Computed values

crystal	system	functional	remark	summed infrared intensity of their stretches (before the step, field normal to the surface) [km/mol]
α-cristobalite SiO2(101) surface with 4.9 single silanol groups per nm²	those unreacted O-H bonds that were held in place (5 per cell) around the step O-H* + SiH2I2 → O-SiH2I* + HI, slab model with a cell area of 1.6 nm²	finite-field PBEsol	not checked against measurements; each bond is taken as a local mode	35
dimerized Si(100) slab (2×1 reconstruction, one terminal H per dimer atom)	those unreacted Si-H bonds that were held in place (6 per cell) around the step Si-H* + SiMe3Cl → Si-SiMe3* + HCl, slab model with a cell area of 1.2 nm²	finite-field PBEsol	not checked against measurements; each bond is taken as a local mode	82